Computed values

Within SevenNet-l3i5 (machine-learned potential), a neutral Si vacancy (site 1 of 7) in Sn3Si7 (Imm2) (30-atom cell, Sn-rich) is found to have an E_f of 2.59 eV.
Within DFT-r2SCAN, a neutral Co vacancy (V_Co) in tetragonal Nb-Rh-Co compound Nb₂RhCo (P4/mmm, #123) (vs. pure elements, 32 atoms/cell) is found to have an E_f of 1.64 eV.
A neutral Al vacancy (V_Al) (next to 11 Al and 1 Ni) in tetragonal Ni-Al compound NiAl₈ (I4/mmm, #139) (27-atom host supercell, Ni-rich regime) was studied in vdW-DF-cx (remark: doubtful: it includes the strain energy of another functional's geometry), where its E_f equals 0.72 eV.
Within DFT-r2SCAN, a neutral B vacancy (Vac_B) in tetragonal B₂CV₅ (I4/mcm, #140) (vs. pure elements, 32 atoms/cell) is found to have an E_f of 3.36 eV.